Simulation summary

| Crystal | Symmetry | Case | Theory | Remark | Result |
|---|---|---|---|---|---|
| monoclinic Zr<sub>2</sub>ZnSi | C2 | molybdenum incorporated on the zirconium sublattice (MoZr) (next to 3 Si and 4 Zn), 1 of 14 replaced | r2SCAN+rVV10 | - | N(E) within ~0.4 eV of E<sub>F</sub> 0.564 states/eV per atom |
| ε-titanium monoxide | - | - | SOGGA | - | N(E) within ~0.4 eV of E<sub>F</sub> 0.264 states/eV per atom |
| tetragonal Ti<sub>2</sub>WGe<sub>2</sub> | P4/mbm | - | LDA | - | N(E) within ~0.4 eV of E<sub>F</sub> 0.466 states/eV per atom |
| triclinic La<sub>6</sub>As<sub>3</sub>TeSe<sub>2</sub> | P-1 | chlorine incorporated on the selenium sublattice (ClSe), 1 of 6 replaced | HSE12s | - | N(E) within ~0.4 eV of E<sub>F</sub> 0.351 states/eV per atom |
| tetragonal LaYInGa | P4mm | neutral yttrium-site vacancy (VY), 32-atom simulation cell | HSE | - | N(E) within ~0.4 eV of E<sub>F</sub> 0.475 states/eV per atom |
| monoclinic ZrTi<sub>4</sub>Pt<sub>3</sub>Si<sub>8</sub> | Pm | cobalt incorporated on the platinum sublattice (CoPt) (site 2 of 3), 1 of 6 replaced | r²SCAN | - | N(E) within ~0.4 eV of E<sub>F</sub> 0.529 states/eV per atom |
| NbTi2Si2C5 | P3m1 | B substituting for C (next to 3 Si and 1 Ti), 1 in 15 | HSE | - | N(E) within ~0.4 eV of E<sub>F</sub> 0.216 states/eV per atom |
| cubic MgHfPtZn | F-43m | aluminum incorporated on the platinum sublattice (AlPt), 25% Al doping | optB88-vdW | - | N(E) within ~0.4 eV of E<sub>F</sub> 0.354 states/eV per atom |
| orthorhombic Ta<sub>4</sub>GaTe<sub>2</sub>Se<sub>2</sub>S<sub>4</sub> | Imm2 | - | optB88-vdW | - | N(E) within ~0.4 eV of E<sub>F</sub> 0.346 states/eV per atom |
| A15 Mo3Si | Pm-3n | - | HSE | - | N(E) within ~0.4 eV of E<sub>F</sub> 0.367 states/eV per atom |
| trigonal Ni<sub>2</sub>Au<sub>3</sub>CuSn<sub>6</sub> | P-3m1 | - | BLYP | - | N(E) within ~0.4 eV of E<sub>F</sub> 0.408 states/eV per atom |
| Pd8InGa2 | Immm | Zn substituting for Pd (next to 2 Ga, 2 In and 7 Pd), 1 in 24 | r2SCAN+rVV10 | - | N(E) within ~0.4 eV of E<sub>F</sub> 0.336 states/eV per atom |
| tetragonal Y<sub>4</sub>Ru<sub>3</sub>In | P4/mmm | gallium incorporated on the indium sublattice (GaIn), 1 of 4 replaced | rMS-RPBEl | - | N(E) within ~0.4 eV of E<sub>F</sub> 0.547 states/eV per atom |
| C11b Cr<sub>2</sub>Al | I4/mmm | rhodium incorporated on the chromium sublattice (RhCr), 1 of 18 replaced | AM05 | - | N(E) within ~0.4 eV of E<sub>F</sub> 0.737 states/eV per atom |
| CaRh3Ga2 | P6/mmm | neutral Rh vacancy, 36-atom cell | LDA | - | N(E) within ~0.4 eV of E<sub>F</sub> 0.583 states/eV per atom |
| orthorhombic V<sub>3</sub>Rh<sub>5</sub> | Amm2 | - | r²SCAN | - | N(E) within ~0.4 eV of E<sub>F</sub> 0.971 states/eV per atom |
| tetragonal La<sub>2</sub>AsSe | I4<sub>1</sub>/amd | neutral lanthanum-site vacancy (VLa), 32-atom simulation cell | GGA-PBEsol | - | N(E) within ~0.4 eV of E<sub>F</sub> 0.324 states/eV per atom |
| Mg3Y3PdAuCu | P3 | neutral Au interstitial, 27-atom cell | HSEsol | - | N(E) within ~0.4 eV of E<sub>F</sub> 0.592 states/eV per atom |
| trigonal Hf<sub>2</sub>TiSe<sub>3</sub>Te<sub>3</sub> | P3m1 | iodine incorporated on the tellurium sublattice (ITe) (site 1 of 3), 1 of 12 replaced | rVV10 | - | N(E) within ~0.4 eV of E<sub>F</sub> 0.371 states/eV per atom |
| NiAs-type aluminum phosphide | - | silicon incorporated on the phosphorus sublattice (SiP), 6.25% Si doping | GGA-PBEsol | - | N(E) within ~0.4 eV of E<sub>F</sub> 0.236 states/eV per atom |
| cubic Ca<sub>6</sub>Ag<sub>16</sub>N | Im-3m | neutral calcium self-interstitial (Ca<sub>i</sub>), 46-atom simulation cell | r²SCAN | - | N(E) within ~0.4 eV of E<sub>F</sub> 0.358 states/eV per atom |
| tetragonal Y<sub>4</sub>Ge<sub>2</sub>N | I4/mmm | tin incorporated on the germanium sublattice (SnGe), 1 of 10 replaced | HSE | - | N(E) within ~0.4 eV of E<sub>F</sub> 0.547 states/eV per atom |
| hexagonal MgV<sub>4</sub>AlC<sub>2</sub> | P-6m2 | neutral carbon-site vacancy (v<sub>C</sub>), 32-atom simulation cell | v2-sregTM | - | N(E) within ~0.4 eV of E<sub>F</sub> 0.745 states/eV per atom |
| hexagonal La<sub>3</sub>HfBi<sub>5</sub> | P6<sub>3</sub>/mcm | lead incorporated on the bismuth sublattice (PbBi) (7-fold site), 10% Pb doping | GGA-PBEsol | - | N(E) within ~0.4 eV of E<sub>F</sub> 0.407 states/eV per atom |
| cubic CaLaPt<sub>4</sub> | F-43m | - | MS1 | - | N(E) within ~0.4 eV of E<sub>F</sub> 0.579 states/eV per atom |
| tetragonal Y<sub>2</sub>Pt<sub>4</sub>CuGe<sub>3</sub> | P-4m2 | neutral platinum self-interstitial (Pt<sub>i</sub>), 30-atom simulation cell | r²SCAN | - | N(E) within ~0.4 eV of E<sub>F</sub> 0.397 states/eV per atom |
| HfWSi | Pnma | Ga substituting for W, 1 in 8 | GGA-PBEsol | - | N(E) within ~0.4 eV of E<sub>F</sub> 0.406 states/eV per atom |
| trigonal Hf<sub>2</sub>SnSe<sub>4</sub>Te<sub>2</sub> | P3m1 | zirconium incorporated on the hafnium sublattice (ZrHf) (next to 3 Se and 3 Te), 1 of 8 replaced | r2SCAN+D3(BJ) | - | N(E) within ~0.4 eV of E<sub>F</sub> 0.171 states/eV per atom |
| tetragonal CaPt<sub>7</sub>Sb<sub>2</sub>P<sub>2</sub> | I4/mmm | - | r²SCAN | doubtful: the average over energy may be far from the value at the Fermi level itself, and can even change the other way | N(E) within ~0.4 eV of E<sub>F</sub> 0.343 states/eV per atom |
| delta-Pd<sub>2</sub>Al<sub>3</sub> | P-3m1 | iron incorporated on the aluminum sublattice (FeAl) (11-fold site), 1 of 18 replaced | HSE | - | N(E) within ~0.4 eV of E<sub>F</sub> 0.237 states/eV per atom; spin polarization near E<sub>F</sub> -6.94 %; total spin moment per cell 3.953 Bohr magnetons; maximum atom-resolved spin moment 3.651 Bohr magnetons |
| tetragonal Sr<sub>2</sub>Ag<sub>4</sub>ZnAl<sub>3</sub> | P-4m2 | neutral aluminum-site vacancy (VAl) (5-fold site), 40-atom simulation cell | r²SCAN | - | N(E) within ~0.4 eV of E<sub>F</sub> 0.498 states/eV per atom |
| rhombohedral Y<sub>8</sub>CN<sub>3</sub> | R-3m | lanthanum incorporated on the yttrium sublattice (LaY) (next to 3 N), 1 of 32 replaced | GGA-PBEsol | - | N(E) within ~0.4 eV of E<sub>F</sub> 0.822 states/eV per atom |